Simulation summary

Crystal	Case	Method	Result
first transition state in the aqueous cleavage of the Si-O bond of Si(OH)3-OGa(OH)2(H2O) (a cluster model of a silicate of Ga) by F⁻	3 further explicit waters, etchant at 1 mol/L, associative path; at this point: Si-F forms	B3LYP-D4/C-PCM	d(Si–O) for the bond to the leaving group 1.696 Å; abs(ν_imag) 167 cm^-1; interatomic distance r(Si-F) for the developing bond 2.363 Å; entering group–reaction centre–leaving group angle 175 degrees
first transition state in the aqueous cleavage of the Si-O bond of Si(CH3)3-OSi(OH)3 (a cluster model of a silylated oxide or low-k film) by HF with acetic acid	3 further explicit waters, etchant at 1 mol/L, its parts already together, associative path; at this point: Si-F forms and 2 H transfers	B3LYP-D4/C-PCM	d(Si–O) for the bond to the leaving group 1.897 Å; abs(ν_imag) 300 cm^-1; interatomic distance r(Si-F) for the developing bond 1.945 Å; entering group–reaction centre–leaving group angle 177 degrees
reactant complex (RC) of Si(OCH3)3(CH2CH2CH3)(g) + cyclo[OSiH2OSiH2OSiH2OSiH2](g) → Si(OCH3)2(CH2CH2CH3)(OSiH2OSiH2OSiH2OSiH2OCH3)(g)	singlet; second reactant: a molecular model of a siloxane ring of four Si; surface modeled: silica	ωB97X-D3(BJ)	Si–O distance for the longer bond formed in the reaction 3.58 Å; Si–O bond order (Mayer) for the longer of the bonds formed in the reaction 0.00
TS2 (Si(OH)F2-OSiH3 + NH3, Si–O cleavage, SiO2 cluster model, aq.)	3 further explicit waters, etchant at 1 mol/L, associative path; at this point: Si-O forms	B3LYP-D4/C-PCM	d(Si–O) for the bond to the leaving group 1.691 Å; abs(ν_imag) 84 cm^-1; interatomic distance r(Si-O) for the developing bond 2.783 Å; entering group–reaction centre–leaving group angle 79 degrees
second intermediate in the aqueous cleavage of the Si-O bond of SiF3-OGe(OH)3 (a cluster model of SiGe's oxide) by water	3 further explicit waters, in pure water, associative path; at this point: adduct	B3LYP-D4/C-PCM	d(Si–O) for the bond to the leaving group 1.665 Å
third intermediate in the aqueous cleavage of the Si-O bond of Si(OSiH3)2F-OSiH3 (a cluster model of SiO2) by water	3 further explicit waters, in pure water, associative path; at this point: adduct	B3LYP-D4/C-PCM	d(Si–O) for the bond to the leaving group 1.941 Å
sixth transition state in the aqueous cleavage of the Si-O bond of SiF3-OGe(OH)3 (a cluster model of SiGe's oxide) by water (helped by H3PO4)	3 further explicit waters, etchant at 1 mol/L, associative path; at this point: Si-O breaks	B3LYP-D4/C-PCM	d(Si–O) for the bond to the leaving group 2.223 Å; abs(ν_imag) 95 cm^-1
third transition state in the aqueous cleavage of the Si-O bond of Si(OSiH3)2F-OSiH3 (a cluster model of SiO2) by F⁻	3 further explicit waters, etchant at 1 mol/L, associative path; at this point: 3 H transfers	B3LYP-D4/C-PCM	d(Si–O) for the bond to the leaving group 1.826 Å; abs(ν_imag) 586 cm^-1
third intermediate in the aqueous cleavage of the Si-O bond of SiF3-OSi(OH)3 (a cluster model of SiO2) by HF	3 further explicit waters, etchant at 1 mol/L, associative path; at this point: adduct	B3LYP-D4/C-PCM	d(Si–O) for the bond to the leaving group 1.893 Å
transition state of the gas-phase reaction Hf(CH3O)(MeCp)2(CH3) + cyclo[NHSiH2NHSiH2] → Hf(NHSiH2NHSiH2OCH3)(MeCp)2(CH3)	singlet path, step 2 of 2; second reactant: a molecular model of a silazane ring of two Si; surface modeled: silicon nitride	ωB97X-D3(BJ)	d(Si–O) for the bond formed by the reaction 1.69 Å; bond order (Mayer) of the Si–O bond formed on going from reactants to products 0.91
1st TS of Si-O scission in SiO2 wet etching (etchant HF, water solvent, cluster model Si(OSiH3)F2-OSiH3)	4 further explicit waters, etchant at 1 mol/L, associative path; at this point: Si-F forms	B3LYP-D4/C-PCM	d(Si–O) for the bond to the leaving group 1.612 Å; abs(ν_imag) 156 cm^-1; interatomic distance r(Si-F) for the developing bond 2.289 Å; entering group–reaction centre–leaving group angle 82 degrees
first transition state in the aqueous cleavage of the Si-O bond of Si(OSiH3)2(CH3)-OSiH3 (a cluster model of a low-k organosilicate) by water (helped by H2PO4⁻)	3 further explicit waters, etchant at 1 mol/L, associative path; at this point: Si-O forms	B3LYP-D4/C-PCM	d(Si–O) for the bond to the leaving group 1.665 Å; abs(ν_imag) 79 cm^-1; interatomic distance r(Si-O) for the developing bond 2.241 Å; entering group–reaction centre–leaving group angle 83 degrees
TS of the ligand exchange Si(OCH3)4(g) + SiH2Cl2(g) → SiCl(OCH3)3(g) + SiH2ClOCH3(g)	singlet PES	ωB97X-D3(BJ)	Si···O separation in the nascent bond 1.71 Å; Mayer's bond order for the nascent silicon-oxygen bond 0.85
third intermediate in the aqueous cleavage of the Si-O bond of SiF-O at a corner of the cage Si4O6, whose other corners bear H (a cluster model of SiO2) by acid hydrolysis with H3O⁺	3 further explicit waters, etchant at 1 mol/L, associative path; at this point: adduct	B3LYP-D4/C-PCM	d(Si–O) for the bond to the leaving group 1.922 Å
third transition state in the aqueous cleavage of the Si-O bond of Si(OH)2F-OSiH3 (a cluster model of SiO2) by acid hydrolysis with H3O⁺	2 further explicit waters, etchant at 1 mol/L, associative path; at this point: Si-O breaks	B3LYP-D4/C-PCM	d(Si–O) for the bond to the leaving group 2.297 Å; abs(ν_imag) 131 cm^-1
intermediate in the aqueous cleavage of the Si-O bond of Si(OH)3-OB(OH)3⁻ (a cluster model of borosilicate glass) by acid hydrolysis with H3O⁺	3 further explicit waters, etchant at 1 mol/L, associative path; at this point: adduct	B3LYP-D4/C-PCM	d(Si–O) for the bond to the leaving group 1.846 Å